{"compound": "Hg-Sn compound Hg12Sn", "space_group": "Im-3", "method": "r²SCAN+rVV10", "particle elongation (Gibbs–Wulff construction)": 1, "flatness of the equilibrium crystal habit": 1, "weighted surface energy of the Wulff shape [J/m2]": 0.47, "energy of formation of a 5 nm nanocrystal [eV per atom]": 0.117, "ECS sphericity": 0.98, "area fraction of {100} facets in the Wulff shape [%]": 6.3}
{"compound": "strontium copper oxide (Sr2CuO4)", "space_group": "I4/mmm", "method": "r2SCAN", "particle elongation (Gibbs–Wulff construction)": 1, "flatness of the equilibrium crystal habit": 1.43, "dominant facet family's share of the equilibrium crystal shape (ECS) area [%]": 42, "weighted surface energy of the Wulff shape [J/m2]": 0.838, "energy of formation of a 5 nm nanocrystal [eV per atom]": -1.927, "ECS sphericity": 0.87}
{"compound": "silver chromium oxide (AgCr3O8)", "space_group": "C2/m", "method": "r2SCAN", "particle elongation (Gibbs–Wulff construction)": 1.1, "flatness of the equilibrium crystal habit": 1.65, "dominant facet family's share of the equilibrium crystal shape (ECS) area [%]": 44, "weighted surface energy of the Wulff shape [J/m2]": 0.51, "energy of formation of a 5 nm nanocrystal [eV per atom]": -1.693, "ECS sphericity": 0.844}
{"compound": "Hg3Te2Se", "space_group": "Imm2", "method": "r²SCAN+rVV10", "particle elongation (Gibbs–Wulff construction)": 1.22, "flatness of the equilibrium crystal habit": 1.04, "dominant facet family's share of the equilibrium crystal shape (ECS) area [%]": 52, "weighted surface energy of the Wulff shape [J/m2]": 0.257, "energy of formation of a 5 nm nanocrystal [eV per atom]": -0.110, "ECS sphericity": 0.92}
{"compound": "La6Ir3Cd", "space_group": "P21/m", "method": "r²SCAN+rVV10", "remark": "with most of the surface rearranged", "particle elongation (Gibbs–Wulff construction)": 1.25, "flatness of the equilibrium crystal habit": 1.091, "dominant facet family's share of the equilibrium crystal shape (ECS) area [%]": 25, "weighted surface energy of the Wulff shape [J/m2]": 0.85, "energy of formation of a 5 nm nanocrystal [eV per atom]": -0.389, "ECS sphericity": 0.90}
{"compound": "calcium bismuth oxide (Ca5Bi3O)", "space_group": "I4/mcm", "method": "r²SCAN+rVV10", "particle elongation (Gibbs–Wulff construction)": 1.07, "flatness of the equilibrium crystal habit": 1, "dominant facet family's share of the equilibrium crystal shape (ECS) area [%]": 24, "weighted surface energy of the Wulff shape [J/m2]": 0.751, "energy of formation of a 5 nm nanocrystal [eV per atom]": -1.390, "ECS sphericity": 0.96}
{"compound": "geikielite (magnesium titanate)", "space_group": "R-3", "method": "r2SCAN", "particle elongation (Gibbs–Wulff construction)": 1, "flatness of the equilibrium crystal habit": 1.29, "dominant facet family's share of the equilibrium crystal shape (ECS) area [%]": 36, "weighted surface energy of the Wulff shape [J/m2]": 1.28, "energy of formation of a 5 nm nanocrystal [eV per atom]": -3.156, "ECS sphericity": 0.93}
{"compound": "Sb2AsSe2", "space_group": "C2/m", "method": "r²SCAN+rVV10", "particle elongation (Gibbs–Wulff construction)": 1.15, "flatness of the equilibrium crystal habit": 1.69, "dominant facet family's share of the equilibrium crystal shape (ECS) area [%]": 40, "weighted surface energy of the Wulff shape [J/m2]": 0.42, "energy of formation of a 5 nm nanocrystal [eV per atom]": -0.104, "ECS sphericity": 0.871}
{"compound": "ScPd5Te", "space_group": "P4/mmm", "method": "r2SCAN", "particle elongation (Gibbs–Wulff construction)": 1, "flatness of the equilibrium crystal habit": 1.82, "dominant facet family's share of the equilibrium crystal shape (ECS) area [%]": 36, "weighted surface energy of the Wulff shape [J/m2]": 0.982, "energy of formation of a 5 nm nanocrystal [eV per atom]": -0.494, "ECS sphericity": 0.89}
{"compound": "FeB-type hafnium monosilicide", "method": "r²SCAN+rVV10", "particle elongation (Gibbs–Wulff construction)": 1.14, "flatness of the equilibrium crystal habit": 1.05, "dominant facet family's share of the equilibrium crystal shape (ECS) area [%]": 36, "weighted surface energy of the Wulff shape [J/m2]": 2.071, "energy of formation of a 5 nm nanocrystal [eV per atom]": -0.601, "ECS sphericity": 0.93}
{"compound": "EuC2", "space_group": "I4/mmm", "method": "r2SCAN", "particle elongation (Gibbs–Wulff construction)": 1.38, "flatness of the equilibrium crystal habit": 1, "dominant facet family's share of the equilibrium crystal shape (ECS) area [%]": 73, "weighted surface energy of the Wulff shape [J/m2]": 0.61, "energy of formation of a 5 nm nanocrystal [eV per atom]": -0.093, "ECS sphericity": 0.80}
{"compound": "Sc2CuSe", "space_group": "Cmcm", "method": "r²SCAN+rVV10", "particle elongation (Gibbs–Wulff construction)": 1.02, "flatness of the equilibrium crystal habit": 1.952, "dominant facet family's share of the equilibrium crystal shape (ECS) area [%]": 49, "weighted surface energy of the Wulff shape [J/m2]": 0.85, "energy of formation of a 5 nm nanocrystal [eV per atom]": -0.895, "ECS sphericity": 0.80}
{"compound": "La4Ni3Sn8", "space_group": "Pmm2", "method": "r²SCAN+rVV10", "particle elongation (Gibbs–Wulff construction)": 1.09, "flatness of the equilibrium crystal habit": 1.019, "dominant facet family's share of the equilibrium crystal shape (ECS) area [%]": 37, "weighted surface energy of the Wulff shape [J/m2]": 1.11, "energy of formation of a 5 nm nanocrystal [eV per atom]": -0.524, "ECS sphericity": 0.95}
{"compound": "HfCuSiAs", "space_group": "P4/nmm", "method": "r2SCAN", "particle elongation (Gibbs–Wulff construction)": 1, "flatness of the equilibrium crystal habit": 1.03, "dominant facet family's share of the equilibrium crystal shape (ECS) area [%]": 46.5, "weighted surface energy of the Wulff shape [J/m2]": 1.41, "energy of formation of a 5 nm nanocrystal [eV per atom]": -0.411, "ECS sphericity": 0.94}
{"compound": "Ag2TiTeO6", "space_group": "R3", "method": "r²SCAN+rVV10", "remark": "with most of the surface rearranged", "particle elongation (Gibbs–Wulff construction)": 1}
{"compound": "copper vanadium sulfide (Cu3VS4)", "space_group": "I-42m", "method": "r²SCAN+rVV10", "remark": "with most of the surface rearranged", "particle elongation (Gibbs–Wulff construction)": 1, "flatness of the equilibrium crystal habit": 1.25, "dominant facet family's share of the equilibrium crystal shape (ECS) area [%]": 65, "weighted surface energy of the Wulff shape [J/m2]": 0.54, "energy of formation of a 5 nm nanocrystal [eV per atom]": -0.543, "ECS sphericity": 0.90}
{"compound": "magnesium zirconium nitride (MgZrN2)", "space_group": "I41/amd", "method": "r2SCAN", "particle elongation (Gibbs–Wulff construction)": 1, "flatness of the equilibrium crystal habit": 1.01, "dominant facet family's share of the equilibrium crystal shape (ECS) area [%]": 42, "weighted surface energy of the Wulff shape [J/m2]": 1.35, "energy of formation of a 5 nm nanocrystal [eV per atom]": -1.473, "ECS sphericity": 0.85}
{"compound": "Ti9O2N4", "space_group": "P-3c1", "method": "r2SCAN", "remark": "with most of the surface rearranged", "particle elongation (Gibbs–Wulff construction)": 1.12, "flatness of the equilibrium crystal habit": 1, "weighted surface energy of the Wulff shape [J/m2]": 2.15, "energy of formation of a 5 nm nanocrystal [eV per atom]": -1.659, "ECS sphericity": 0.95}
{"compound": "Hg-Sn-Bi compound HgSnBi2", "space_group": "Pmmn", "method": "r²SCAN+rVV10", "particle elongation (Gibbs–Wulff construction)": 1.07, "flatness of the equilibrium crystal habit": 1.071, "dominant facet family's share of the equilibrium crystal shape (ECS) area [%]": 17, "weighted surface energy of the Wulff shape [J/m2]": 0.50, "energy of formation of a 5 nm nanocrystal [eV per atom]": 0.207, "ECS sphericity": 0.96}
{"compound": "Ho-Cu-Al compound HoCu4Al8", "space_group": "I4/mmm", "method": "r²SCAN+rVV10", "particle elongation (Gibbs–Wulff construction)": 1.04, "flatness of the equilibrium crystal habit": 1, "dominant facet family's share of the equilibrium crystal shape (ECS) area [%]": 32, "weighted surface energy of the Wulff shape [J/m2]": 1.42, "energy of formation of a 5 nm nanocrystal [eV per atom]": -0.174, "ECS sphericity": 0.96}
{"compound": "scandium iridium oxide (Sc2IrO6)", "space_group": "P42/mnm", "method": "r2SCAN", "particle elongation (Gibbs–Wulff construction)": 1.44, "flatness of the equilibrium crystal habit": 1, "dominant facet family's share of the equilibrium crystal shape (ECS) area [%]": 55, "weighted surface energy of the Wulff shape [J/m2]": 1.19, "energy of formation of a 5 nm nanocrystal [eV per atom]": -2.300, "ECS sphericity": 0.90}
{"compound": "zinc molybdate", "space_group": "P-1", "method": "r2SCAN", "particle elongation (Gibbs–Wulff construction)": 1.15, "flatness of the equilibrium crystal habit": 1.3, "dominant facet family's share of the equilibrium crystal shape (ECS) area [%]": 26, "weighted surface energy of the Wulff shape [J/m2]": 0.38, "energy of formation of a 5 nm nanocrystal [eV per atom]": -1.934, "ECS sphericity": 0.871}
{"compound": "Tb2SbSe", "space_group": "Pmmn", "method": "r²SCAN+rVV10", "particle elongation (Gibbs–Wulff construction)": 1, "flatness of the equilibrium crystal habit": 1.024, "weighted surface energy of the Wulff shape [J/m2]": 0.71, "energy of formation of a 5 nm nanocrystal [eV per atom]": -1.574, "ECS sphericity": 0.81}
{"compound": "Mn-Fe-Co compound MnFe14Co", "space_group": "Cmmm", "method": "r2SCAN", "particle elongation (Gibbs–Wulff construction)": 1.003, "flatness of the equilibrium crystal habit": 1, "weighted surface energy of the Wulff shape [J/m2]": 2.43, "energy of formation of a 5 nm nanocrystal [eV per atom]": 0.224, "ECS sphericity": 0.97}
{"compound": "scandium copper aluminum germanide (Sc3CuAl3Ge2)", "space_group": "P-62m", "method": "r²SCAN+rVV10", "particle elongation (Gibbs–Wulff construction)": 1.16, "flatness of the equilibrium crystal habit": 1, "dominant facet family's share of the equilibrium crystal shape (ECS) area [%]": 53, "weighted surface energy of the Wulff shape [J/m2]": 1.476, "energy of formation of a 5 nm nanocrystal [eV per atom]": -0.499, "ECS sphericity": 0.95}
{"compound": "wolframite-type manganese molybdate", "space_group": "P2/c", "method": "r²SCAN+U", "particle elongation (Gibbs–Wulff construction)": 1.13, "flatness of the equilibrium crystal habit": 1.41, "dominant facet family's share of the equilibrium crystal shape (ECS) area [%]": 26, "weighted surface energy of the Wulff shape [J/m2]": 0.65, "energy of formation of a 5 nm nanocrystal [eV per atom]": -2.006, "ECS sphericity": 0.90}
{"compound": "sodium scandium sulfide (NaSc4S5)", "space_group": "Immm", "method": "r2SCAN", "particle elongation (Gibbs–Wulff construction)": 1.09, "flatness of the equilibrium crystal habit": 1.02, "dominant facet family's share of the equilibrium crystal shape (ECS) area [%]": 56, "weighted surface energy of the Wulff shape [J/m2]": 0.574, "energy of formation of a 5 nm nanocrystal [eV per atom]": -1.968, "ECS sphericity": 0.83}
{"compound": "Dy3Y2Se7", "space_group": "C2/m", "method": "r2SCAN", "particle elongation (Gibbs–Wulff construction)": 1.02, "flatness of the equilibrium crystal habit": 1.119, "dominant facet family's share of the equilibrium crystal shape (ECS) area [%]": 55, "weighted surface energy of the Wulff shape [J/m2]": 0.57, "energy of formation of a 5 nm nanocrystal [eV per atom]": -2.040, "ECS sphericity": 0.85}
{"compound": "lanthanum cobalt germanide (LaCo2Ge2)", "space_group": "I4/mmm", "method": "r2SCAN", "particle elongation (Gibbs–Wulff construction)": 1, "flatness of the equilibrium crystal habit": 1.446, "weighted surface energy of the Wulff shape [J/m2]": 1.25, "energy of formation of a 5 nm nanocrystal [eV per atom]": -0.357, "ECS sphericity": 0.91}
{"compound": "ScNiC2", "space_group": "P4/nmm", "method": "r2SCAN", "particle elongation (Gibbs–Wulff construction)": 1.27, "flatness of the equilibrium crystal habit": 1, "weighted surface energy of the Wulff shape [J/m2]": 1.42, "energy of formation of a 5 nm nanocrystal [eV per atom]": -0.245}
{"compound": "HgBiSb", "space_group": "C2/m", "method": "r²SCAN+rVV10", "particle elongation (Gibbs–Wulff construction)": 1.01, "flatness of the equilibrium crystal habit": 1.025, "dominant facet family's share of the equilibrium crystal shape (ECS) area [%]": 30, "weighted surface energy of the Wulff shape [J/m2]": 0.38, "energy of formation of a 5 nm nanocrystal [eV per atom]": 0.147, "ECS sphericity": 0.89}
{"compound": "VAl", "space_group": "Cmmm", "method": "r2SCAN", "particle elongation (Gibbs–Wulff construction)": 1.18, "flatness of the equilibrium crystal habit": 1.01, "dominant facet family's share of the equilibrium crystal shape (ECS) area [%]": 69, "weighted surface energy of the Wulff shape [J/m2]": 1.708, "energy of formation of a 5 nm nanocrystal [eV per atom]": -0.108, "ECS sphericity": 0.92}